According to HSE, the Mg₃S₅SeZn₃ (010) surface (Cm) (17.7 Å thick) has a surface energy σ of 0.54 J/m².

At the BEEF-vdW level, the CoNi (112̄0) surface (P6̄m2) (6.1 Å thick) shows a surface energy σ of 2.43 J/m².

According to PBEsol+D3(BJ), the bismuth phosphate (100) surface (Cmcm) (10.5 Å thick) (remark: doubtful: it includes the strain energy of another functional's geometry) has a surface energy σ of 0.72 J/m².

At the MACE-MPA-0 (machine-learned potential) level, the (100) surface of ThTlTe2Br (P21/m) (9.1 Å film) shows a surface energy σ of 0.04 J/m².

At the GAM level, the (001) surface of Co4Ni (Immm) (18.3 Å film) (remark: doubtful: it includes the strain energy of another functional's geometry) shows a surface energy σ of 2.76 J/m².

According to GGA-PBEsol, the GeRuTa (112̄0) surface (P6̄m2) (10.6 Å thick) has a surface energy σ of 2.57 J/m².

At the GGA-PBEsol level, the BiMg₃Y₄ (101̄0) surface (R3̄m) (7.7 Å thick) shows a surface energy σ of 1.07 J/m².

At the r²SCAN level, the MgNiP (100) surface (P4/nmm) (11.3 Å thick) shows a surface energy σ of 1.17 J/m².

At the GGA-PBEsol level, the (110) surface of Ti4TaFe5 (P4/mmm) (8.3 Å film) shows a surface energy σ of 2.72 J/m².

Measurements on Au (Fm-3m) find a mean surface energy of 1.4 J/m² (solid-vapor). According to PBEsol+D3(BJ), the hcp gold (112̄0) surface (8.6 Å thick) (remark: doubtful: it includes the strain energy of another functional's geometry) has a surface energy σ of 1.85 J/m².

At the HSEsol+SOC level, the (100) surface of LaCoBN (P4/nmm) (9.2 Å film) (remark: doubtful: it includes the strain energy of another functional's geometry) shows a surface energy σ of 2.11 J/m².

At the GGA-PBEsol level, the BiCuS₂ (101̄0) surface (R3̄m) (10.8 Å thick) shows a surface energy σ of 0.41 J/m².

According to HSEsol+SOC, the O₃ReSr (100) surface (C2/m) (12.3 Å thick) (remark: doubtful: it includes the strain energy of another functional's geometry) has a surface energy σ of 0.50 J/m².

At the GGA-PBEsol level, the GeSi₅VW₂ (010) surface (Fmm2) (20.4 Å thick) shows a surface energy σ of 2.59 J/m².

According to HSE, the platinum(II,IV) oxide (111) surface (Pm3̄n) (4.8 Å thick) (remark: doubtful: it includes the strain energy of another functional's geometry) has a surface energy σ of 1.92 J/m².

According to r²SCAN, the CdCu₂S₂SiTe₂ (110) surface (Fmm2) (5.8 Å thick) has a surface energy σ of 0.32 J/m².

At the HISS level, the CoGeNi (100) surface (Pmc2₁) (9.4 Å thick) (remark: doubtful: it includes the strain energy of another functional's geometry) shows a surface energy σ of -0.92 J/m².

At the HSEsol level, the AuCa₄N₂Sn (010) surface (Amm2) (5.2 Å thick) (remark: doubtful: it includes the strain energy of another functional's geometry) shows a surface energy σ of 1.24 J/m².

According to rev-vdW-DF2, the GaInZn (001) surface (C2/m) (6.0 Å thick) (remark: doubtful: it includes the strain energy of another functional's geometry) has a surface energy σ of 0.72 J/m².

According to r²SCAN, the Cu₃In (100) surface (I4/mmm) (9.5 Å thick) has a surface energy σ of 1.30 J/m².

According to r²SCAN, the GeSY (100) surface (I4/mmm) (7.5 Å thick) has a surface energy σ of 1.07 J/m².

According to rigid-ion Morse (force field), the (100) surface of LiGdO2 (Pnma) (11.3 Å film) has a surface energy σ of 1.37 J/m².

At the PET-OMAD-S (machine-learned potential) level, the GaRu₂W (110) surface (P4/mmm) (8.4 Å thick) shows a surface energy σ of 2.32 J/m².

According to MACE-MPA-0 (machine-learned potential), the Ni₆PtZn₂ (100) surface (C2/m) (3.8 Å thick) has a surface energy σ of 1.81 J/m².